crystal, case, functional, remark, C_Q (e²qQ/h) of ¹⁷O [MHz]
low-density non-crystalline InGaZnO4 (mass density 5.24 g/cm³), "O atom (bonded to 2 Ga and 1 Zn; 3.46 Å from the defect) at an O vacancy holding one H (charge +1; as H on metal; the missing O was bonded to 1 In and 2 Zn; nearest metals Zn at 1.8 Å, In at 2.2 Å, Zn at 2.9 Å, Ga at 3.1 Å and Ga at 3.2 Å)", LAK on r2SCAN geometries, such values missed their lab check; a learned potential made the glass, 5.63